DFT results

At the DFT-HSE06 level, monoclinic Pb3SnSe4 (C2/m, monoclinic) shows a calculated E_gap of 0.46 eV. At the DFT-HSE06 level, rhombohedral Mg4CdS5 (R3m, rhombohedral) shows a calculated E_gap of 3.35 eV. According to DFT-HSE06, RhAg (P-3m1) has a calculated E_gap of 0.00 eV. According to DFT-r2SCAN, tetragonal Ga2GeTe (I-42d, tetragonal) ((001) plane strained biaxially by +3%) has a calculated E_gap of 0.36 eV. According to DFT-HSE06, orthorhombic GeTe (Cmc2_1, orthorhombic) (constrained to the SiTe lattice) has a calculated E_gap of 0.00 eV. Experiment gives unstrained GeTe (R3m) an optical gap of 0.5 eV. At the DFT-HSE06 level, rhombohedral LaCuPdIn (R3m, rhombohedral) (constrained to the LaPtPdIn lattice) shows a calculated E_gap of 0.00 eV. At the HSE03 level, tetragonal YCu4Al2 (I4/mmm, tetragonal) shows a calculated E_gap of 0.00 eV. At the DFT-r2SCAN level, Be2Hg2STe3 (Pmm2) (-3% biaxial strain in the (001) plane, other dimensions held) shows a calculated E_gap of 0.57 eV. At the revPBE0 level, Cd3Mg3S5Te (P3m1) shows a calculated E_gap of 1.78 eV. According to DFT (LDA), orthorhombic Ta2O5 (Cmmm, orthorhombic) (3 GPa) has a calculated E_gap of 2.14 eV. Measurements on Ta2O5 (phase not stated) at ambient pressure find a band gap of 4.0 eV (approximate). At the DFT (LDA) level, trigonal Ga2AlAs3 (P3m1, trigonal) shows a calculated E_gap of 0.65 eV. According to rVV10, tetragonal Sc2TiGeC (P4/mmm, tetragonal) has a calculated E_gap of 0.00 eV. According to LDA+SOC, cubic NbWV4 (F-43m, cubic) has a calculated E_gap of 0.00 eV. At the DFT-HSE06 level, trigonal GaAlBAs3 (P3m1, trigonal) (+3% biaxial strain in (0001), no Poisson relaxation) shows a calculated E_gap of 0.76 eV. According to DFT-PBEsol, cubic Be3ZnSe4 (P-43m, cubic) (2.5 GPa) has a calculated E_gap of 2.50 eV. According to r2SCAN0+SOC, tetragonal BeAg2GeS4 (I-4, tetragonal) (shear strain of +2.25% between the [110] and [001] directions) has a calculated E_gap of 3.62 eV. At the DFT-HSE06 level, FeB2 (P63/mmc) shows a calculated E_gap of 0.00 eV. At the DFT-HSE06 level, trigonal Ba3PbTa2O9 (P-3m1, trigonal) shows a calculated E_gap of 3.92 eV. According to HISS, rhombohedral Cs2SnHgBr6 (R-3, rhombohedral) ((0001) plane strained biaxially by +1.2%) has a calculated E_gap of 1.16 eV. At the HSEsol+SOC level, Y2ZnAl3 (P3m1) (on the lattice of Y2ZnGa3) shows a calculated E_gap of 0.00 eV. At the HISS level, cubic Gd3ScO (Pm-3m, cubic) ((001) plane strained biaxially by -2.4%) (remark: not the ground state) shows a calculated E_gap of 0.00 eV. According to rVV10, trigonal Bi4As2Se3 (P-3m1, trigonal) (-1% [1-100] uniaxial strain) (remark: doubtful: the gap is so narrow that the bands may be crossed or inverted) has a calculated E_gap of 0.09 eV. According to r2SCAN+rVV10, Ti4O (Pm-3m) (on the lattice of Zr4O) has a calculated E_gap of 0.00 eV. According to HSE12s, hexagonal Mg6InSn (P-6m2, hexagonal) has a calculated E_gap of 0.00 eV. According to DFT-HSE06, Cu3Sc2InO6 (C2/m) has a calculated E_gap of 3.17 eV. At the DFT (LDA) level, monoclinic ZrHf2O6 (Cm, monoclinic) shows a calculated E_gap of 3.93 eV. At the DFT-r2SCAN level, tetragonal Na2Bi2O2SSe (P4mm, tetragonal) shows a calculated E_gap of 1.33 eV. At the DFT-HSE06 level, tetragonal BaCd2Ge2 (I4/mmm, tetragonal) shows a calculated E_gap of 0.00 eV. According to DFT-HSE06, SrCa2Tl2As4 (C2/m) (on the lattice of SrCa2In2As4) has a calculated E_gap of 0.42 eV. At the DFT-HSE06 level, hexagonal Ti3IrPdIn3 (P-6, hexagonal) shows a calculated E_gap of 0.00 eV. At the BEEF-vdW level, tetragonal Sr2AlNbO6 (I4/m, tetragonal) (ε = +2.4% along [110], all other strain components zero) (remark: doubtful) shows a calculated E_gap of 2.92 eV. At the DFT-HSE06 level, monoclinic PbCdSn2Se4 (P2/m, monoclinic) (+1.5% [100] uniaxial strain) shows a calculated E_gap of 0.00 eV.